DFT results

Formula  Case  Functional  Remark  F 1s BE shift (reference: F attached to C in CF2 vapor) [eV]
bare m-HfO2(-111) surface  F atom (in CF; bonded to C) of reacted CF2 (split into CF (on Hf and O) and F (on Hf)), adsorption density 0.76 nm⁻²  PBEsol ΔSCF on r²SCAN+rVV10 geometries  not checked against measurements; other products may be lower  -3.32